Computed values

Within DFT-r2SCAN, BS3Sc4 (space group Cmmm, no. 65) is found to have a compression modulus of 104 GPa.
Mn3Nb6O11 (manganese niobium oxide) (space group P-3m1, no. 164) was studied in DFT-r2SCAN, where its compression modulus equals 196 GPa.
Ti4Rh7Si6 (titanium rhodium silicide) (space group Im-3m, no. 229) was studied in DFT-r2SCAN, where its compression modulus equals 208 GPa.
CCdN2 (space group R-3m, no. 166) was studied in DFT-r2SCAN, where its compression modulus equals 99 GPa.
Within r2SCAN+U, NaMgVO4 (space group Cmcm) is found to have a compression modulus of 96 GPa.
Within DFT-r2SCAN, AlAsO4 (space group I-4, no. 82) is found to have a compression modulus of 23 GPa. In experiments on AlAsO4 (trigonal, P3121), the bulk modulus is 36 GPa.
Within r2SCAN+rVV10, MgZrN2 (space group I41/amd) is found to have a compression modulus of 202 GPa.
Within DFT-r2SCAN, NiIrB (nickel iridium boride) (space group Fdd2, no. 43) is found to have a compression modulus of 235 GPa.
Within DFT-r2SCAN, Cl2Nd2O7Ta2 (space group C2/m, no. 12) is found to have a compression modulus of 141 GPa.
the Hf-Pt compound HfPt3 (space group Pmmn, no. 59) was studied in DFT-r2SCAN, where its compression modulus equals 242 GPa.
NiSi3P4 (space group I-42m) was studied in DFT-r2SCAN, where its compression modulus equals 116 GPa.
Ca2BN (space group P21/c) was studied in DFT-r2SCAN, where its compression modulus equals 46 GPa.
Within DFT-r2SCAN, the Ca-Pt-Zn compound Ca3PtZn2 (space group Pnma, no. 62) is found to have a compression modulus of 39 GPa.
Within DFT-r2SCAN, Zr3Fe4Ge4 (zirconium iron germanide) (space group Immm, no. 71) is found to have a compression modulus of 140 GPa.
Ti3PtN (titanium platinum nitride) (space group Cmcm, no. 63) was studied in r2SCAN+rVV10, where its compression modulus equals 209 GPa.
Within DFT-r2SCAN, SiTeTh (space group I4/mmm, no. 139) is found to have a compression modulus of 76 GPa.
C14 Laves phase Mn2Th (space group P6_3/mmc, no. 194) was studied in DFT-r2SCAN, where its compression modulus equals 61 GPa.
SnV4O12 (tin vanadium oxide) (space group P-1, no. 2) was studied in DFT-r2SCAN, where its compression modulus equals 43 GPa.
Within DFT-r2SCAN, tetragonal O3PbTe is found to have a compression modulus of 36 GPa.
Hf3Ga3C (hafnium gallium carbide) (space group Fd-3m, no. 227) was studied in DFT-r2SCAN, where its compression modulus equals 139 GPa.
Within r2SCAN+rVV10, Ba2As (barium arsenide) (space group I4/mmm, no. 139) is found to have a compression modulus of 29 GPa.
Within r2SCAN+rVV10, AlGeSe3 (space group P-31m, no. 162) is found to have a compression modulus of 36 GPa.
Within DFT-r2SCAN, Gd3In5O12 (gadolinium indium oxide) (space group Ia-3d, no. 230) is found to have a compression modulus of 141 GPa.
Within r2SCAN+rVV10, SrYCuS3 (strontium yttrium copper sulfide) (space group Pnma, no. 62) is found to have a compression modulus of 62 GPa.
Within DFT-PBEsol, Ag3ZnIn (space group P213) is found to have a compression modulus of 98 GPa.
Within DFT-r2SCAN, the Ti-Sn compound Ti2Sn3 (space group Cmce, no. 64) is found to have a compression modulus of 95 GPa.
Ti2V(PO4)3 (space group R-3c) was studied in r2SCAN+U, where its compression modulus equals 144 GPa.
CdCu2Se2SnTe2 (space group Fmm2, no. 42) was studied in r2SCAN+rVV10, where its compression modulus equals 57 GPa.
Within DFT-r2SCAN, Co7Ga3 (space group C2/m) is found to have a compression modulus of 184 GPa.
the Ni-Rh compound NiRh3 (space group P6_3/mmc, no. 194) was studied in DFT-r2SCAN, where its compression modulus equals 251 GPa.
TiTa2C3 (titanium tantalum carbide) (space group Immm, no. 71) was studied in DFT-r2SCAN, where its compression modulus equals 315 GPa.
Na3MoO4 (sodium molybdenum oxide) (space group Pmn2_1, no. 31) was studied in r2SCAN+U+rVV10, where its compression modulus equals 43 GPa.